Simulation summary

1. ordered GaSe0.5S0.5 (space group No. 164), isolated sheet, 1-layer: HSE06@PBE (remark: doubtful) conduction band minimum below the vacuum level 3.30 eV
2. magnesium lutetium boride Mg2LuB6 (space group No. 65): PBEsol length of lattice vector a 3.127 Å, cell parameter along the b axis 16.09 Å, lattice parameter c 3.583 Å, calculated density 5.312 g/cc, nearest-neighbor distance averaged over all atoms 2.024 Å, average distance between Mg and its 12 nearest neighbours 2.529 Å